Computed values

Formula & System & Theory & d(B–F) for the bond formed by the reaction [angstrom] & Mayer bond order of the B–F bond formed in the reaction \\
\hline
the product complex of the gas-phase ligand exchange WH2F4 + BH3 → WH3F3 + BH2F & singlet & ωB97X-D3(BJ) & 1.53 & 0.66 \\